With PET-OMat-S (machine-learned potential), we obtain for RuCo3GeSi3 (space group R3, #146) ((0001) plane strained biaxially by +1.5%) a V/N of 12.1 Å³/atom.
With DFT-PBEsol, we obtain for MgZnO2 (space group R3m, #160) ((0001) plane strained biaxially by +1.6%) a V/N of 12.1 Å³/atom.